Within r2SCAN meta-GGA, InGaZnO4:V (R3m, 11.1% substitution on the Zn site, [V] = 1.4×10²¹ cm⁻³) (Ga and Zn on separate crystal planes, periodically arranged neutral dopants, cell fixed to the undoped r2SCAN one, spin-orbit interaction omitted) (remark: not checked against measurements) is found to have a mean energy of the second-lowest majority-spin V d level in the conduction band (above the valence band edge) of 4.21 eV, a bottom of the second-lowest majority-spin V d level in the conduction band (above the valence band edge) of 4.06 eV, a top of the second-lowest majority-spin V d level in the conduction band (above the valence band edge) of 4.38 eV, a filling of the second-lowest majority-spin V d level in the conduction band of 0.0 % and a share on V of the second-lowest majority-spin V d level in the conduction band of 72 %.